Computed values

## an O dangling bond (backed by one Si) with added H near the interface of SiO2 on Si(001) (model 4), 7.4 Å into the amorphous SiO2 from interface 1
HISS results
remark: one site in one model; a lower structure may be missing; the same calculation in HSE06 missed its lab check
binding energy (positive if bound) relative to a free H atom (charge 0 before and after): 5.56 eV
binding energy (positive if bound) relative to a free H atom (Fermi level at the VBM of Si): 5.56 eV
binding energy (positive if bound) relative to a free H atom (Fermi level at mid-gap of Si): 5.16 eV
binding energy (positive if bound) relative to a free H atom (Fermi level at the CBM of Si): 4.46 eV

## N_O+H near the a-SiO2/a-InGaZnO4 interface (model 2), 1.8 angstroms inside the SiO2 (amorphous) from interface 1
HSE results
remark: one site in one model; not checked against measurements
binding energy (positive if bound) relative to a free H atom (charge 0 before and after): 5.03 eV
binding energy (positive if bound) relative to a free H atom (Fermi level at mid-gap of amorphous InGaZnO4): 4.89 eV
binding energy (positive if bound) relative to a free H atom (Fermi level at the CBM of amorphous InGaZnO4): 4.89 eV

## V_In–H complex near the a-HfO2/a-In3GaZn2O8 interface, 3.2 angstroms inside the In3GaZn2O8 (amorphous) from interface 1
r²SCAN results
remark: one site in one model; not checked against measurements
binding energy (positive if bound) relative to a free H atom (charge -1 before and after): 4.30 eV
binding energy (positive if bound) relative to a free H atom (charge -2 before and after): 4.95 eV
binding energy (positive if bound) relative to a free H atom (Fermi level at mid-gap of amorphous In3GaZn2O8): 4.60 eV
binding energy (positive if bound) relative to a free H atom (Fermi level at the CBM of amorphous In3GaZn2O8): 4.38 eV

## Sn replacing Zn, plus added H, near the interface of an amorphous Al2O3 layer on amorphous InGaZn4O7, 0.3 angstroms inside the InGaZn4O7 (amorphous) from interface 1
HSE results
remark: one site in one model; its depth differs with its charge; not checked against measurements
binding energy (positive if bound) relative to a free H atom (Fermi level at the VBM of amorphous InGaZn4O7): 4.82 eV
binding energy (positive if bound) relative to a free H atom (Fermi level at mid-gap of amorphous InGaZn4O7): 3.58 eV